DFT results

## low-density a-InGaZnO<sub>4</sub> (ρ = 5.53 g/cm³), In atom (bonded to 6 O at 2.05 to 2.42 Å), pristine structure from quench run 8
LAK on r2SCAN geometries results
remark: such values missed their lab check, which had only other elements; a learned potential made the glass
¹¹⁵In NQCC (C_Q): -202 MHz